Computed values

## La<sub>3</sub>BiO<sub>3</sub> (lanthanum bismuth oxide) (C2/c, no. 15)
DFT-r2SCAN results
bulk modulus B<sub>0</sub>: 59 GPa

## Sm<sub>2</sub>MnN<sub>2</sub> (samarium manganese nitride) (I4/mmm, no. 139)
DFT-r2SCAN results
bulk modulus B<sub>0</sub>: 131 GPa

## Sn<sub>2</sub>O (tin oxide) (Imma, no. 74)
DFT-r2SCAN results
bulk modulus B<sub>0</sub>: 22 GPa

## LiGa<sub>6</sub>Si (lithium gallium silicide) (Imm2, no. 44)
r2SCAN+rVV10 results
bulk modulus B<sub>0</sub>: 57 GPa